First-principles data

DFT-PBEsol gives VNbC2 (No. 187) a K0 of 286 GPa.
HSEsol gives the (11-20) surface of Al5P3As2 (R3m) (7.9 Å film) a computed direct gap Eg,dir of 2.137 eV.